DFT results

compound & symmetry & system & method & remark & result & observed \\
\hline
barium orthogermanate & Fddd & - & SevenNet-l3i5 (machine-learned potential) & - & ΔH$_f$ -2.45 eV per atom & - \\
MnRhF$_6$ & R-3 & - & BLYP & not the ground state & density of states within about 0.2 eV of the Fermi energy 0.620 states/eV per atom; near-E$_F$ spin polarization 100 %; maximum local spin moment 3.505 μ_B & - \\
Ti4InSiN2 & P-6m2 & - & DFT-PBEsol & - & c$_{33}$ 288.6 GPa; c$_{44}$ 124.4 GPa; Voigt-Reuss-Hill Poisson ratio ν$_{VRH}$ 0.259; longitudinal wave velocity of the polycrystalline aggregate 7.217 km/s; polycrystalline transverse sound velocity 4.113 km/s; Debye temperature from elastic wave velocities 578.3 K & - \\
NiPtSn$_2$ & P-3m1 & - & DFT-r2SCAN & - & atomic volume 18.6 Å^3/atom & - \\
silver indium telluride & P-4m2 & - & DFT-PBEsol & - & Debye temperature from elastic wave velocities 158.6 K & AgInTe2 (chalcopyrite, I-42d): Debye temperature 156 K (calorimetric, 0 K value, low-temperature specific heat) \\
TaMnIrAl & F-43m & - & LAK & - & ΔH$_f$ -0.59 eV per atom & - \\
CsNaMoCl$_6$ & P312 & - & PBEsol+DMFT & - & calculated bandgap 0.00 eV & - \\
AgCuIn & I4mm & -4.5% biaxial strain in the (100) plane & DFT-HSE06 & - & calculated bandgap 0.00 eV & - \\
La$_2$IrGaSb & P4/mmm & - & mBEEF & doubtful: it includes the strain energy of another functional's geometry & ΔH$_f$ -0.91 eV per atom & - \\
InSeS & P21/c & - & DFT-r2SCAN & - & electron band mass 0.47 mₑ & - \\
TiB$_3$N$_4$ & Pm & - & DFT-HSE06 & - & density of states within about 0.2 eV of the Fermi energy 0.134 states/eV per atom & - \\
K$_2$SnSe$_3$ & P-1 & ε$_{biax}$ = -0.5% in the (001) plane & DFT-PBEsol & - & ΔE vs. the undeformed cell 0.120 meV atom⁻¹; average of the two in-plane principal stresses (tension taken as positive) -0.115 GPa & - \\
K$_2$CdSnS$_4$ & I-42m & - & DFT (LDA) & - & calculated bandgap 2.21 eV & K2CdSnS4 (monoclinic): band gap 2.2 eV \\
LiCdTeI & R3m & on the lattice of LiMgTeI & DFT-r2SCAN & - & mean NN distance 2.751 Å; average distance from the Cd site to its 4 nearest neighbors 2.819 Å & - \\
Zr$_2$Ag$_2$GaAl & P-6m2 & - & SG4 & - & ΔH$_f$ -0.34 eV per atom & - \\
FeNi$_7$ & Fm-3m & - & BEEF-vdW & - & net magnetization 0.89 μB/atom & - \\
HfPtSSe3 & P3m1 & +1.5% biaxial strain in the (0001) plane & r2SCAN+D3(BJ) & - & lowest optical phonon frequency at Γ (imaginary shown as negative) 23.12 cm⁻¹ & - \\
NaLiSeO$_4$ & I-4 & - & MACE-MPA-0 (machine-learned potential) & - & G$_{Hill}$ 10.36 GPa; E$_{VRH}$ 28.09 GPa; c$_{11}$ 53.53 GPa; c$_{12}$ 26.74 GPa; c$_{13}$ 27.17 GPa; c$_{33}$ 33.48 GPa & - \\
ordered Na$_{0.8}$Li$_{0.2}$I & Immm & - & DFT-PBEsol & - & atomic volume 31.4 Å^3/atom & - \\
Ta2Ti4C3N3 & P3m1 & - & MACE-MPA-0 (machine-learned potential) & - & c$_{44}$ 122.3 GPa; Voigt-Reuss-Hill Poisson ratio ν$_{VRH}$ 0.248; longitudinal wave velocity of the polycrystalline aggregate 7.446 km/s; polycrystalline transverse sound velocity 4.312 km/s; Debye temperature from elastic wave velocities 656.7 K & - \\
ordered Sn$_{0.125}$Si$_{0.375}$Ge$_{0.5}$ & R3m & - & rSCAN & doubtful: the gap is so narrow that the bands may be crossed or inverted & calculated lowest direct band-gap energy E$_{dir}$ 0.141 eV & - \\
strontium orthogermanate & Ama2 & ε$_{biax}$ = -3% in the (010) plane & DFT-r2SCAN & - & lowest optical phonon frequency at Γ (imaginary shown as negative) 80.80 cm⁻¹; average high-frequency dielectric constant 3.180; n$_∞$ (orientational average) 1.783 & - \\
Sr$_2$Mg$_2$PdPtSi$_4$ & C222 & - & TM & - & ΔH$_f$ -0.61 eV per atom & - \\
Zr3AuN & Pm-3m & - & WC & - & density of states within about 0.2 eV of the Fermi energy 0.689 states/eV per atom & - \\